{"formula": "amorphous In2O3", "case": "In atom (bonded to 5 O; 3.97 Å from the defect) at an O vacancy holding one H (charge +1; as H on metal; the missing O was bonded to 3 In; nearest metals In at 2.1 Å, In at 2.3 Å, In at 3.1 Å, In at 3.7 Å and In at 3.9 Å)", "xc": "r²SCAN", "remark": "not checked against measurements; a learned potential made the glass; includes a lasting rearrangement of the glass; without the cell's charged background, about 0.2 eV higher per unit of positive charge; with the core hole its sign may differ", "initial-state In 1s binding-energy shift (relative to its element's mean in the defect-free film) [eV]": 0.14, "initial-state In 1s binding-energy shift (relative to the same atom without the defect) [eV]": 0.02}
{"formula": "gas-phase EI fragmentation pathway C₂H₅Br + e⁻ → CH₂BrCH₂ + H⁺ + 2e⁻", "case": "parent molecule: bromoethane", "xc": "r2SCAN-D4//ωB97X-D3(BJ)", "thermochemical threshold energy at 0 K [eV]": 17.57}
{"formula": "the gas-phase abstraction Ru(EtCp)(dmpd) + CH3 → Ru(cyclo[C(CHCH3)CHCHCHCH])(dmpd) + CH4", "case": "dmpd: 2,4-dimethylpentadienyl", "xc": "transition-state theory with Eckart tunneling on PBE0-D3(BJ)//ωB97X-D3(BJ)", "remark": "not checked against measurements", "log10 of the rate constant in cm³ molecule⁻¹ s⁻¹ (100 °C, high-pressure limit)": -16.4, "log10 of the rate constant in cm³ molecule⁻¹ s⁻¹ (200 °C, high-pressure limit)": -15.8, "log10 of the rate constant in cm³ molecule⁻¹ s⁻¹ (300 °C, high-pressure limit)": -15.4, "log10 of the rate constant in cm³ molecule⁻¹ s⁻¹ (400 °C, high-pressure limit)": -15.0}
{"formula": "HfSiO₄", "sg": "I4₁/amd", "case": "oxygen–silicon divacancy (V_O–V_Si), charge -3, spin 1/2, about Cs symmetry, nucleus: Si with 4 O at 1.62 Å, 3.64 Å from the atom with the most spin", "xc": "HSE06", "net spin on the atom (in its Voronoi cell) [electrons]": 0.004, "net s spin on the atom (in its PAW sphere) [electrons]": 0.002, "net p spin on the atom (in its PAW sphere) [electrons]": 0.002}
{"formula": "single copper adatom on the silicon (100)-(2×1) surface with one fluorine atom bonded to every dimer atom", "case": "including any reaction with the surface", "xc": "PBEsol", "remark": "the same calculation in r2SCAN+rVV10 missed its lab check; an atom lies within the surface; it reacts with the surface, and a lower structure may well be missing", "binding energy against the free atom (positive if bound) [eV]": 2.69}
{"formula": "MgO", "sg": "Fm3̄m", "case": "Pd on the Mg site (Pd_Mg), in its lowest form at each charge", "xc": "DD-r2SCAN", "remark": "not checked against measurements", "transition level above valence band (+1/0) [eV]": 2.98, "pressure coefficient of the transition level's height above the valence band (+1/0) [meV/GPa]": 15, "pressure coefficient of the transition level's depth below the conduction band (+1/0) [meV/GPa]": 50}
{"formula": "amorphous In-Zn-O with In:Zn = 1:1", "case": "Zn atom (bonded to 4 O; 3.73 Å from the defect) at interstitial H (charge -1; as a hydroxyl; nearest metals Zn at 2.5 Å, Zn at 2.6 Å, Zn at 2.7 Å, In at 2.8 Å and Zn at 3.0 Å)", "xc": "r²SCAN", "remark": "not checked against measurements; a learned potential made the glass; it may ionize in a larger cell; metals trap two of the electrons, and in HSE06 such forms are almost never as stable as charge +1; includes a lasting rearrangement of the glass; without the cell's charged background, about 0.2 eV higher per unit of positive charge; with the core hole its sign may differ", "initial-state Zn 1s binding-energy shift (relative to its element's mean in the defect-free film) [eV]": 0.08, "initial-state Zn 1s binding-energy shift (relative to the same atom without the defect) [eV]": 0.02}
{"formula": "amorphous In-Ga-Zn oxide (In:Ga:Zn = 2:1:2)", "case": "In atom (bonded to 6 O; 3.27 Å from the defect) at interstitial H (charge -1; as H on metal; nearest metals In at 1.8 Å, In at 2.0 Å, In at 3.0 Å, Ga at 3.0 Å and Zn at 3.2 Å)", "xc": "r²SCAN", "remark": "not checked against measurements; a learned potential made the glass; usually not the lowest form at this charge; without the cell's charged background, about 0.2 eV higher per unit of positive charge; with the core hole its sign may differ", "initial-state In 1s binding-energy shift (relative to its element's mean in the defect-free film) [eV]": 0.04, "initial-state In 1s binding-energy shift (relative to the same atom without the defect) [eV]": -0.05}
{"formula": "fourth transition state in the aqueous cleavage of the Si-N bond of Si(OH)3-NHSiF3 (a cluster model of silicon nitride) by H3PO4", "case": "3 further explicit waters, etchant at 1 mol/L, associative path; at this point: Si-N breaks and 2 H transfers", "xc": "B3LYP-D4/C-PCM", "Si-N distance (bond to the leaving group) [Å]": 2.431, "magnitude of the imaginary frequency [cm-1]": 140}
{"formula": "gas-phase reaction Al(CH3)3 + Si(OH)(CH3)(OSiH3)2 → Al(OSi(CH3)(OSiH3)2)(CH3)2 + CH4", "case": "second reactant: a molecular model of a silanol beside a methyl; surface modeled: a low-k organosilicate", "xc": "PBE0-D3(BJ)//ωB97X-D3(BJ)", "remark": "not checked against measurements; the new group bends back onto the metal, which a surface may not allow", "reaction enthalpy at 298 K [kJ/mol]": -177.9}
{"formula": "S adatom on freestanding monolayer 1T-ZrS₂", "xc": "HSE06", "remark": "not checked against measurements", "formation energy when neutral (from α-S) [eV]": 0.68, "formation energy when neutral (Zr-rich) [eV]": 3.33, "formation energy when neutral (S-rich) [eV]": 0.68}
{"formula": "isolated system of one neutral neon atom and one neutral copper atom", "case": "lowest electronic state found, relative to the separate atoms", "xc": "scalar-relativistic PBE0", "remark": "not checked against measurements", "interaction energy (1 Å apart) [eV]": 43.46, "interaction energy (1.1 Å apart) [eV]": 26.04, "interaction energy (1.2 Å apart) [eV]": 15.65, "interaction energy (1.3 Å apart) [eV]": 9.505, "interaction energy (1.4 Å apart) [eV]": 5.879, "interaction energy (1.5 Å apart) [eV]": 3.726}
{"formula": "amorphous In-Ga-O with In:Ga = 1:1", "case": "O atom (bonded to 2 In and 1 Ga; 3.10 Å from the defect) at interstitial H (charge -1; as H on metal; nearest metals In at 1.8 Å, Ga at 2.3 Å, Ga at 2.9 Å, In at 3.0 Å and Ga at 3.2 Å)", "xc": "r²SCAN", "remark": "not checked against measurements; a learned potential made the glass; usually not the lowest form at this charge; without the cell's charged background, about 0.2 eV higher per unit of positive charge; with the core hole its sign may differ", "initial-state O 1s binding-energy shift (relative to its element's mean in the defect-free film) [eV]": -0.02, "initial-state O 1s binding-energy shift (relative to the same atom without the defect) [eV]": -0.13}
{"formula": "reaction Al(Me-amd)(CH3)2* → Al(Me-amd)(CH3)* + CH3* on Rh(111)", "case": "Me-amd: N,N'-dimethylacetamidinate", "xc": "optB88-vdW//rev-vdW-DF2", "remark": "the same calculation in rev-vdW-DF2 missed its lab check", "activation barrier from the adsorbed reactant [eV]": 0.28, "energy of the transition state relative to the gas-phase reactant [eV]": -2.21}
{"formula": "gaseous GaF3(PMe3)", "case": "name: trifluoro(trimethylphosphine)gallium", "xc": "binary-encounter-Bethe (BEB) theory on Hartree-Fock orbitals with an ωB97M-V threshold", "remark": "not checked against measurements", "peak total electron-impact ionization cross section [Å²]": 15.7, "electron energy at the peak of the ionization cross section [eV]": 93}
{"formula": "Ru(0001), with a quarter layer of O in hcp hollows (2×2)", "case": "F atom (bonded to Ru of the surface) of intact adsorbed ClF3, coverage 0.99 per nm²", "xc": "r2SCAN ΔSCF on r2SCAN+rVV10 geometries", "remark": "its lab check passed, but had no case like this; partly dissociated, with a bond stretched by over 18%; at best metastable, as a reacted form is lower", "core-level F 1s binding energy (from the Fermi level, calibrated to one measured line) [eV]": 682.61}